First-principles data

HISS run on an O vacancy near the interface of HfO2 on Si(001), 5.2 Å into the amorphous HfO2 from interface 2, the lower (001) face of Si against HfO2, at a site bonded to 3 Hf, Fermi level at the VBM of Si, against O2 molecules (remark: one site in one model; the defect moves or rebonds away from this site; a nearby site is lower; a lower structure may be missing; not checked against measurements) finished: formation energy (charge +2) = 2.99 eV
RPBE//r2SCAN+rVV10 run on clean Ir(111), reaction Br* + H* → HBr (ligand's removal by adsorbed hydrogen; following HBr → Br* + H*), 1.02 nm² simulation cell (remark: not checked against measurements) finished: activation barrier = 1.21 eV, reverse barrier (from the adsorbed products) = 0.03 eV, overall barrier (largest rise from any state to a later one, desorption included) = 1.21 eV
r2SCAN+rVV10 run on non-crystalline Al2O3, reaction Al-O + H2 → Al-H + H-O of one molecule with one Al-O bond, bond selected as typical, Al–O distance 1.83 Å, first shell of 5 O for the attacked Al and 3 Al for the leaving O, Al–O–Al angles involving the bond 98°, 107° (remark: barely checked against measurements; a learned potential made the glass; probably about 0.2 eV too low, to judge by coupled cluster on molecules; the search is unsure in glasses with a metal; includes the molecule's move from another atom, where it may react more easily) finished: activation barrier (from the molecule's lowest state beside the bond) = 1.45 eV
transition-state theory on r2SCAN+rVV10 run on amorphous Ta2O5 with 4.7 OH/nm², HfCl4 adsorbed on a full inhibitor layer of ethanol (bound by EtOH + OH* → C2H5O* + H2O; 4.7 per nm²), 1.27 nm² periodic slab model (remark: not checked against measurements; one patch of a glass that a learned potential made; the slab has a lower form; with estimated vibrations) finished: log10 of the rate constant of molecular desorption in s⁻¹ (150 °C) = 12.6
RPBE-D3//r2SCAN+rVV10 run on HCOOH adsorbed on amorphous SiO2 with 4.1 Si-CH3 per nm², coverage 0.69 per nm², intact (remark: not checked against measurements; one small patch, and a learned potential made the glass; at best metastable, as a reacted form is lower in r2SCAN+rVV10) finished: adsorption energy (negative if bound) = -0.44 eV
transition-state theory on r2SCAN+rVV10 (no better than guessing on published processes) run on bare Cu(111) vs. AlN(0001) with θ(NH2) = 0.75 and θ(NH3) = 0.25 per top Al atom, initial uptake of methoxo(methyl)bis(methylcyclopentadienyl)hafnium with no inhibitor, precursor partial pressure 10 Pa (remark: this method missed its lab check on sticking probabilities; first steps on ideal surfaces, not a film's selectivity; the limits are for a further step that takes 1 s or no time; this approach missed its lab check on selectivity; uptake on AlN is rough; uptake on Cu(111) may be too high) finished: lower limit of log10 of the uptake rate on Cu(111) over that on AlN (150 °C) = 17.4, lower limit of log10 of the uptake rate on Cu(111) over that on AlN (250 °C) = 13.7, lower limit of log10 of the uptake rate on Cu(111) over that on AlN (350 °C) = 11.5, upper limit of log10 of the uptake rate on Cu(111) over that on AlN (150 °C) = 22.6, upper limit of log10 of the uptake rate on Cu(111) over that on AlN (250 °C) = 18.7, upper limit of log10 of the uptake rate on Cu(111) over that on AlN (350 °C) = 15.7
r2SCAN+rVV10 run on (001)-oriented polar orthorhombic Hf0.5Zr0.5O2 (space group Pca2_1) between short-circuited (110)-oriented molybdenum electrodes, 8 cation planes thick, ordered alloy, bcc Mo strained to fit the film, abrupt single-domain model, polarization counted from cubic fluorite, polarized from bottom to top, with one O moved from the film's outermost layer into the electrode at the top interface, one per 79 Å², neutral cell, planes counted from the interface that the polarization points away from (remark: not checked against measurements) finished: out-of-plane polar cation-anion offset in cation plane 2 = 0.27 Å, out-of-plane polar cation-anion offset in cation plane 3 = 0.29 Å, out-of-plane polar cation-anion offset in cation plane 4 = 0.29 Å, out-of-plane polar cation-anion offset in cation plane 5 = 0.29 Å, out-of-plane polar cation-anion offset in cation plane 6 = 0.30 Å, out-of-plane polar cation-anion offset in cation plane 7 = 0.30 Å
HSE06 run on diamond-cubic Ge in Fd-3m, Te_Ge defect (remark: an unsure finite-size correction; spin-orbit coupling matters here, and is left out; this method missed its lab check) finished: transition level above valence band (+2/+1) = 0.53 eV, transition level below conduction band (+2/+1) = 0.22 eV; vs measured: Ge (Fd-3m): defect level below the conduction band 0.3 eV (for Te, double donor, deeper level), defect level below the conduction band 0.3 eV (for Te, donor, second of two levels)
r2SCAN+rVV10 run on hydroxylated m-ZrO2(-111) slab with 4.5 bridge-bonded OH per nm² of surface, C atom (in C6H18N3O3Zr; bonded to 2 H, N and O) of the adsorbed product of the step O-Zr(NMe2)3* + O3 → O-Zr(NMe2)2(NMeCH2-OOOH)* (earlier: Zr(NMe2)4 binds at O-H and loses NMe2 as HNMe2), coverage 0.75 × 10¹⁴ cm⁻² (remark: the product may have lower forms) finished: shortest bond length C-H = 1.09 Å, longest bond length C-H = 1.10 Å, bond length C-N = 1.43 Å, bond length C-O = 1.45 Å, height above the adsorbate-free surface's top heavy atom = 1.7 Å
ωB97M-V//ωB97X-D3(BJ) run on dissociative electron capture by gaseous OsO3F2 to give OsO2F2 + O⁻ (remark: not checked against measurements; far from the other functionals) finished: thermochemical threshold energy at 0 K = 1.57 eV
ωB97M-V/C-PCM//B3LYP-D4 run on the aqueous oxidation of the Si-Ge bond of SiH2(GeH3)-GeH3 (a cluster model of SiGe) by H2SO5, 3 further explicit waters, etchant at 1 mol/L, its parts already together, one-step oxidation (remark: this method missed its lab check; the change with temperature is unreliable; ωB97M-V's barriers for Ge and SiGe are far above those from measured etch rates) finished: log10 of the Eyring rate per bond in s⁻¹ (80 °C, 1 mol/L of preassociated etchant) = -10.6, log10 of the Eyring rate per bond in s⁻¹ (130 °C, 1 mol/L of preassociated etchant) = -8.7
a collision-limit estimate on ωB97M(2)//PBE0-D3(BJ) run on gas-phase reaction [WBr5]2 → 2 WBr5 (remark: not checked against measurements; a ground state's spin is unsure; spin-orbit coupling is treated only roughly) finished: log10 of an upper bound on the high-pressure rate constant in s⁻¹ (200 °C) = 11.3, log10 of an upper bound on the high-pressure rate constant in s⁻¹ (300 °C) = 12.9
B2GP-PLYP-D3(BJ)//ωB97X-D3(BJ) run on gas-phase dissociative electron attachment e⁻ + IrCp(OH2) → Ir(OH2) + Cp⁻ (remark: not checked against measurements; includes a large, rough spin-orbit shift; a ground state's spin is unsure) finished: thermochemical threshold energy at 0 K = 1.81 eV
scalar-relativistic MP2 run on Na–Si pair (neutral atoms, isolated), head-on approach along the lowest potential curve found, at the stated c.m. energy (remark: not checked against measurements) finished: distance of closest approach (at 1 eV) = 1.903 Å, distance of closest approach (at 3 eV) = 1.725 Å, distance of closest approach (at 10 eV) = 1.392 Å, distance of closest approach (at 30 eV) = 1.061 Å, distance of closest approach (at 100 eV) = 0.789 Å, distance of closest approach (at 300 eV) = 0.581 Å
HSE06 on r2SCAN geometries run on low-density amorphous InGaZnO4 (5.24 g/cm³), O atom (bonded to 2 Ga and 1 Zn at 1.83 to 1.95 Å), no defects, quench #3 (remark: such values missed their lab check; a learned potential made the glass) finished: quadrupole coupling C_Q of ¹⁷O = 4.08 MHz
CCSD(T)//ωB97X-D3(BJ) run on the gas-phase dissociative electron attachment e⁻ + tBuCHO → tBu⁻ + HCO, parent molecule: 2,2-dimethylpropanal (remark: not checked against measurements) finished: thermochemical threshold energy at 0 K = 3.47 eV
HSE06 on r2SCAN geometries run on a-In–Ga–Zn–O with cation ratio In:Ga:Zn = 2:1:1, O atom (bonded to 1 In, 1 Ga and 1 Zn; 3.59 Å from the defect) at an O vacancy holding two H (charge +2; as one H on metal and a hydroxyl; the missing O was bonded to 4 In; nearest metals In at 2.0 Å, In at 2.3 Å, In at 2.4 Å, In at 2.7 Å and In at 3.6 Å) (remark: such values missed their lab check; a learned potential made the glass) finished: quadrupole coupling C_Q of ¹⁷O = 5.72 MHz
r2SCAN+rVV10 run on free-standing (110) slab of polar orthorhombic (Pca21) Hf0.5Zr0.5O2 with 8 cation layers, clean 1×2 slab, polar axis along c, alternating Hf/Zr layers (remark: not checked against measurements) finished: effective coordination number in cation layer 1 (counted from the surface, mean of both faces) = 5.3, effective coordination number in cation layer 2 (counted from the surface, mean of both faces) = 6.6, effective coordination number in cation layer 3 (counted from the surface, mean of both faces) = 6.9, effective coordination number in cation layer 4 (counted from the surface, mean of both faces) = 6.8
r2SCAN+rVV10 run on Ti-doped t-Hf0.5Zr0.5O2 (P42/nmc, 6.25% Ti on cation sites), film constrained in plane to the (111) net of the polar phase, biaxially strained by +2%, own lowest-energy orientation, alloy modeled by one Hf15Zr15Ti2O64 SQS (remark: the tetragonal cell is distorted, and is tetragonal only on average) finished: effective coordination number of Ti = 5.0, mean bond length of Ti = 1.932 Å, effective coordination number of Hf = 6.1, mean bond length of Hf = 2.108 Å, effective coordination number of Zr = 6.6, mean bond length of Zr = 2.152 Å
PBEsol ΔSCF on r2SCAN+rVV10 geometries run on amorphous HfO2 with 6.7 OH groups/nm², C atom (bonded to 3 H and C; one of 3 alike) of intact adsorbed NEt3, coverage 0.84 × 10¹⁴ cm⁻² (remark: its lab check passed, but had no case like this; one small patch, and a learned potential made the glass) finished: core-level C 1s binding energy (from the vacuum level of the adsorbate-free surface, calibrated to one measured line) = 289.57 eV
r2SCAN run on magnesium-doped HfO2 in the polar Pca2_1 phase, Mg on 6.25% of cation sites with compensating V_O on 3.12% of O sites, fully relaxed, single Hf30Mg2O62 SQS (remark: not checked against measurements) finished: calculated band gap (counting any defect levels) = 4.36 eV
ωB97M-V//ωB97X-D3(BJ) run on gaseous WH2(SiH3)Cp (remark: a ground state's spin is unsure) finished: ground-state spin multiplicity = 3
optB88-vdW//rev-vdW-DF2 run on CCN* dissociation to C2* + N* on Si-terminated PtSi(011) (cell axes ordered b < a < c) (remark: not checked against measurements; the surface itself rearranges) finished: reaction energy (each species adsorbed separately) = 1.81 eV
HSE06 on r2SCAN geometries run on P6_3mc GaN with a substitutional Si_Ga concentration of 9.2×10²⁰ cm⁻³ (2.08% of Ga sites), periodically doped with neutral impurities, r2SCAN cell parameters from before doping, excluding SOC (remark: this method missed its lab check) finished: Fermi level above the valence band edge = 4.280 eV, rise of the absorption edge = 1.249 eV, optical effective mass of the electrons = 0.402 m_e, unscreened plasma energy = 1.77 eV
CCSD(T)//ωB97M-V run on gas-phase reaction BiH2(iPr) → BiH3 + propene (remark: not checked against measurements) finished: activation enthalpy at 298 K (one step) = 208.9 kJ/mol
transition-state theory on optB88-vdW//r2SCAN+rVV10 run on clean Mo(110), reaction MoCl5 → MoCl4* + Cl* at a full inhibitor layer of benzenethiol (bound by PhSH → C6H5* + S* + ½ H2; 2.0 per nm²), supercell area 1.54 nm², p_gas = 10 Pa (remark: not checked against measurements; an upper limit; other bonds change too; the inhibitors move aside, over an unknown barrier; with estimated vibrations) finished: log10 of the net rate per site in s⁻¹, ignoring competing reactions (250 °C) = 4.1, log10 of the net rate per site in s⁻¹, ignoring competing reactions (400 °C) = 4.1, log10 of the net rate per site in s⁻¹, ignoring competing reactions (550 °C) = 4.0
r2SCAN+rVV10 run on CO2 adsorbed on Si(100)-(2×1), with one H on each dimer atom, coverage 0.85 per nm², reacted: 1 of its O on 1 Si, its C on 1 Si, inserted into a surface bond, and in the surface 1 Si-Si bond opened (remark: not checked against measurements; other products may be lower) finished: reactive adsorption energy from the gas (negative if exothermic) = -0.34 eV
ωB97M-V//ωB97X-D3(BJ) run on the gas-phase dissociation SiF3(SMe) → SiF2(SMe) + F (remark: not checked against measurements) finished: bond dissociation energy at 0 K = 6.88 eV
r2SCAN+rVV10 run on polar orthorhombic (Pca21) ZrO2 with Si on 6.25% of the cation sites, clamped to the polar phase's (001) plane at 0% biaxial strain, in its own lowest orientation, one quasi-random Zr30Si2O64 cell (remark: not checked against measurements) finished: shortest edge of the pseudocubic cell = 5.049 Å, middle edge of the pseudocubic cell = 5.053 Å, longest edge of the pseudocubic cell = 5.306 Å
B2GP-PLYP-D3(BJ)//ωB97X-D3(BJ) run on the gas-phase ion-pair formation e⁻ + Ru(CO) → Ru⁻ + CO⁺ + e⁻ (remark: not checked against measurements; an atom's spin-orbit lowering may be too small) finished: thermochemical threshold energy at 0 K = 15.34 eV
HSE06 on r2SCAN geometries run on a-In–Ga–Zn–O with cation ratio In:Ga:Zn = 3:1:2, O atom (neighbours Ga at 1.82 Å (which has 4 O), Zn at 2.02 Å (4 O), In at 2.12 Å (5 O); 2.85 Å from the defect) at an O vacancy (charge +1; the missing O was bonded to 1 In, 1 Ga and 2 Zn; nearest metals Zn at 2.1 Å, Zn at 2.1 Å, In at 2.5 Å, Ga at 2.9 Å and Ga at 3.2 Å) (remark: a learned potential made the glass; it may ionize in a larger cell; this form is never the stable one in HSE06) finished: net s spin on the atom (in its PAW sphere) = 0.005 electrons, net p spin on the atom (in its PAW sphere) = 0.016 electrons
r2SCAN-D4//PBE0-D3(BJ) run on gas-phase reaction SiH3(SiMe3) → SiH3 + SiMe3 finished: bond dissociation enthalpy at 298 K = 303.3 kJ/mol